Computed values

Sr3Ta2O8 in C2/c by DFT-r2SCAN => strongest infrared line 286 cm-1, strongest infrared line's intensity 1287 km/mol, total infrared intensity 9470 km/mol, highest polar longitudinal frequency 778 cm-1
YZnF5 in C2/c by DFT-r2SCAN => strongest infrared line 490 cm-1, strongest infrared line's intensity 566 km/mol, total infrared intensity 1972 km/mol, highest polar longitudinal frequency 621 cm-1
CdZnTeSe in R3m by r2SCAN+rVV10 and r2SCAN => strongest infrared line 173 cm-1, strongest infrared line's intensity 291 km/mol, total infrared intensity 603 km/mol, highest polar longitudinal frequency 230 cm-1
Sr2RhF7 in P2_1/c by DFT-r2SCAN => strongest infrared line 496 cm-1, strongest infrared line's intensity 371 km/mol, total infrared intensity 2182 km/mol, highest polar longitudinal frequency 574 cm-1
pyrochlore In2Ru2O7 by PBEsol+U => strongest infrared line 615 cm-1, strongest infrared line's intensity 5416 km/mol, total infrared intensity 10964 km/mol, highest polar longitudinal frequency 707 cm-1
Ba3Lu4O9 in R3 by DFT-r2SCAN => strongest infrared line 254 cm-1, strongest infrared line's intensity 3311 km/mol, total infrared intensity 12279 km/mol, highest polar longitudinal frequency 685 cm-1
CsClO4 in Pnma by DFT-r2SCAN => strongest infrared line 1079 cm-1, strongest infrared line's intensity 657 km/mol, total infrared intensity 2111 km/mol, highest polar longitudinal frequency 1184 cm-1
Y6MoO12 in R-3 by DFT-r2SCAN => strongest infrared line 315 cm-1, strongest infrared line's intensity 4363 km/mol, total infrared intensity 21817 km/mol, highest polar longitudinal frequency 695 cm-1
K3AlO3 in C2/m by DFT-r2SCAN => strongest infrared line 748 cm-1, strongest infrared line's intensity 551 km/mol, total infrared intensity 2638 km/mol, highest polar longitudinal frequency 810 cm-1
SrSn4(PO4)6 in R-3 by DFT-r2SCAN => strongest infrared line 1090 cm-1, strongest infrared line's intensity 7943 km/mol, total infrared intensity 27719 km/mol, highest polar longitudinal frequency 1259 cm-1
BaSiB2Se6 in P1 by DFT-r2SCAN => strongest infrared line 517 cm-1, strongest infrared line's intensity 482 km/mol, total infrared intensity 3076 km/mol, highest polar longitudinal frequency 630 cm-1
Ba3Sc2TeO9 in P6_3mc by DFT-r2SCAN => strongest infrared line 578 cm-1, strongest infrared line's intensity 2700 km/mol, total infrared intensity 13153 km/mol, highest polar longitudinal frequency 804 cm-1